First-principles data

- cubic LaAlO3 (space group Pm-3m), +2.4% biaxial strain in the (111) plane: WC calculated Eg 3.31 eV [measured: unstrained LaAlO3 (perovskite, R-3c): band gap = 5.6 eV]
- Zr3Si3N8 (space group R3, rhombohedral): MACE-MPA-0+D3(BJ) (machine-learned potential) enthalpy of formation -1.17 eV atom⁻¹
- ordered InP0.5Sb0.5 (space group Pmn21, orthorhombic): PET-MAD-S 1.6 (machine-learned potential) bulk modulus B0 52 GPa
- LiSiNO (space group Pca21, orthorhombic), under uniaxial strain of -3.6% in the [010] direction, other dimensions fixed: PBE+D3 calculated lowest direct band-gap energy E_dir 5.764 eV